First-principles data

At the r2SCAN+rVV10 level, the removal of one surface atom as SiF4(g) on initially pristine (10-10) surface of β-Si<sub>3</sub>N<sub>4</sub> in which 3.0 nitrogen atoms per nm² have each been exchanged for 3 F (1.32 nm² surface cell) (remark: not checked against measurements; a rebuilt layer, which a real surface needn't reach; an upper bound) shows a removal energy (at the easiest site found, with any ligands taken from the surface) of 6.34 eV.
According to harmonic transition-state theory on optB88-vdW//rev-vdW-DF2, decomposition of surface-bound SiF to F* and Si* on Si-terminated NiSi<sub>2</sub> (111) (remark: the same calculation in rev-vdW-DF2 missed its lab check on barriers) has a log10 of the forward rate constant in s⁻¹ (200 °C) of 7.9, a log10 of the forward rate constant in s⁻¹ (300 °C) of 8.7, a log10 of the forward rate constant in s⁻¹ (400 °C) of 9.3 and a log10 of the backward rate constant in s⁻¹ (300 °C, per site at unit coverages) of 3.3.
At the r2SCAN+rVV10 level, initially bare RuAl(110), after adsorbing 4.0 H per nm² (1.00 nm² cell) (remark: r2SCAN+rVV10's magnetism here may be an artefact) shows a mean Bader charge (added H bonded to 2 Ru) of -0.41 e and a mean H-Ru bond length (added H bonded to 2 Ru) of 1.807 Å.
According to r²SCAN, Ir on the Al site (Ir<sub>Al</sub>) in Al<sub>3</sub>Ir (P6<sub>3</sub>/mmc) (4-fold Wyckoff position with site symmetry 3m.) (remark: the crystal distorts easily, so it may depend on the cell) has a relaxation volume (144-site supercell) of 0.3 Å³.
At the rev-vdW-DF2//r2SCAN+rVV10 level, the reaction O-H* + Ru(EtCp)2 → O-Ru(EtCp)* + EtCpH (Ru(EtCp)2 = bis(ethylcyclopentadienyl)ruthenium) on amorphous InGaZnO<sub>4</sub> surface with an OH density of 6.9 nm⁻² (1.16 nm² supercell) (remark: r2SCAN+rVV10 missed its lab check on barriers; one patch of a glass that a learned potential made; the slab has a lower form) shows a transition-state energy (relative to the separated reactants) of 0.71 eV.
At the DLPNO-CCSD(T)/CBS//B3LYP-D4 plus ωB97M-V/SMD solvation with no outer waters and a literature proton hydration energy level, the aqueous equilibrium [Sb(C3H2O4)(OH)(H2O)] + H2O ⇌ [Sb(C3H2O4)(OH)2(H2O)]⁻ + H⁺ (ligand, in any protonation state: malonate) (remark: the same calculation in ωB97M-V/SMD missed its lab check; the method's mean absolute error on like measurements is 4.4 log units) shows a pKa at 25 °C of 7.8.
At the r2SCAN ΔSCF level, an In atom (with a share of the trapped electrons; neighbours O at 2.18, 2.21, 2.27, 2.29 and 2.33 Å; nearest metal In at 2.88 Å; 3.69 Å from the defect) at interstitial H (charge -1; as a hydroxyl; nearest metals Zn at 2.3 Å, Zn at 2.5 Å, In at 2.8 Å, In at 2.8 Å and Zn at 2.9 Å) in In-Ga-Zn oxide (amorphous, 3:1:2 metal atomic ratio) (remark: not checked against measurements; a learned potential made the glass; it may ionize in a larger cell; metals trap two of the electrons, and in HSE06 such forms are almost never as stable as charge +1; without the cell's charged background, about 0.2 eV higher per unit of positive charge) shows a core-level In 3d binding-energy shift (relative to its element's mean in the defect-free film) of -0.71 eV.
At the PBE0-D3(BJ)//ωB97X-D3(BJ) level, the gas-phase ion-pair formation e⁻ + BMe2(O2CH) → BMe(O2CH)⁺ + CH3⁻ + e⁻ (remark: not checked against measurements) shows a thermochemical threshold energy at 0 K of 10.60 eV.
At the ωB97M-V//r2SCAN+rVV10 level, CO adsorbate on a clean Cu<sub>2</sub>O(111) substrate (molecular adsorption, coverage 0.81 nm⁻²) (remark: distant slab atoms move, so it may depend on the cell's size; the surface is metastable, as it has a lower form) shows an adsorption energy (negative if bound) of -1.26 eV.
At the CCSD(T)//ωB97X-D3(BJ) level, the reaction Zn(GeH<sub>3</sub>)Cl(g) + e⁻ → ZnCl(g) + GeH<sub>3</sub>⁻(g) (remark: not checked against measurements) shows a thermochemical threshold energy at 0 K of 1.44 eV.
At the rev-vdW-DF2 level, HfI<sub>4</sub>/NiSi(010), clean surface, Pnma setting (b shortest) (molecular adsorption, coverage 0.89 nm⁻²) (remark: may include a relaxation of the slab itself; partly dissociated, with a bond stretched by over 18%; the thin slab distorts; the surface is metastable, as it has a lower form; at best metastable, as a reacted form is lower in r2SCAN+rVV10) shows a shortest bond from adsorbate Hf to surface Si of 2.64 Å.
According to harmonic transition-state theory on RPBE//rev-vdW-DF2, the decomposition of chemisorbed or physisorbed CH<sub>3</sub>CCHCCH<sub>2</sub> to surface-bound CH<sub>3</sub>CCHCCH and H on Co/Si-terminated CoSi(100) has a log10 of the forward rate constant in s⁻¹ (200 °C) of 10.7, a log10 of the forward rate constant in s⁻¹ (300 °C) of 11.1, a log10 of the forward rate constant in s⁻¹ (400 °C) of 11.4 and a log10 of the backward rate constant in s⁻¹ (300 °C, per site at unit coverages) of 9.7.